## Au3Sn in P-6m2
LDA results
volume per atom: 18.5 Å3/atom